Simulation summary

LiGaSTe (I2_12_12_1) was studied in DFT-PBEsol, where its lowest optical phonon frequency at Γ (imaginary shown as negative) equals 70.93 1/cm, its mean high-frequency relative permittivity equals 6.657 and its n_avg (long-wavelength limit, mean over directions) equals 2.580.